formula, space group, functional, result
Mn2RhIr5Zr8, Cm, PET-OMat-S (machine-learned potential), GH 37.44 GPa; E_VRH 103.0 GPa; isotropic Poisson ratio (VRH) 0.376; polycrystalline longitudinal sound velocity 4.199 km/s; transverse elastic wave velocity in the polycrystal 1.873 km/s; elastic-constant Debye temperature TD 237.8 K
AuAg, P21/m, EAM (force field), GH 33.38 GPa; E_VRH 92.37 GPa; isotropic Poisson ratio (VRH) 0.384; polycrystalline longitudinal sound velocity 3.430 km/s; transverse elastic wave velocity in the polycrystal 1.491 km/s; elastic-constant Debye temperature TD 195.5 K
Ga2Ir2Fe2AlZr, P-4m2, MACE-MPA-0 (machine-learned potential), GH 67.67 GPa; E_VRH 180.0 GPa; elastic modulus C11 275.6 GPa; elastic modulus C12 95.25 GPa; elastic modulus C13 152.1 GPa; elastic modulus C33 237.6 GPa
HfW2S5Te, Cm, PET-MAD-S 1.6+D3(BJ) (machine-learned potential), GH 22.37 GPa; E_VRH 56.45 GPa; isotropic Poisson ratio (VRH) 0.262
Zn2Cd5Se2Te5, R3m, SevenNet-0 (machine-learned potential), GH 10.62 GPa; E_VRH 29.11 GPa; elastic modulus C11 51.39 GPa; elastic modulus C12 29.59 GPa; elastic modulus C13 28.01 GPa; elastic modulus C33 62.78 GPa
RuNi3Co2, P3m1, PET-OMat-S (machine-learned potential), GH 101.4 GPa; E_VRH 259.9 GPa; elastic modulus C11 365.9 GPa; elastic modulus C12 140.1 GPa; elastic modulus C13 102.2 GPa; elastic modulus C33 371.8 GPa
COSe, R3m, PBEsol+D3(BJ), GH 6.43 GPa; E_VRH 16.08 GPa; elastic modulus C11 15.03 GPa; elastic modulus C12 5.49 GPa; elastic modulus C13 2.55 GPa
H2Zn2O3, P-3m1, rev-vdW-DF2, GH 29.43 GPa; E_VRH 77.17 GPa; elastic modulus C11 168.2 GPa; elastic modulus C12 80.33 GPa; elastic modulus C13 21.71 GPa
MgBe4Te5, I-4m2, GFN1-xTB (tight binding), GH 48.04 GPa; E_VRH 121.5 GPa; elastic modulus C11 160.9 GPa; elastic modulus C12 31.12 GPa; elastic modulus C13 63.50 GPa; elastic modulus C33 136.7 GPa
ZrV4, I4/m, PET-OMat-S (machine-learned potential), GH 16.92 GPa; E_VRH 48.67 GPa; elastic modulus C11 157.7 GPa; elastic modulus C12 133.9 GPa; elastic modulus C13 98.85 GPa; elastic modulus C33 200.5 GPa
Al3In2As3P2, Imm2, PET-MAD-S 1.6 (machine-learned potential), GH 36.66 GPa; E_VRH 93.05 GPa; isotropic Poisson ratio (VRH) 0.269; calculated Vickers hardness (empirical relation) 5.536 GPa; polycrystalline longitudinal sound velocity 5.297 km/s; transverse elastic wave velocity in the polycrystal 2.978 km/s
Ta2Mn2CSi2, I4/mmm, PET-OMat-S (machine-learned potential), GH 104.5 GPa; E_VRH 268.4 GPa; elastic modulus C11 354.2 GPa; elastic modulus C12 140.3 GPa; elastic modulus C13 109.6 GPa; elastic modulus C33 439.4 GPa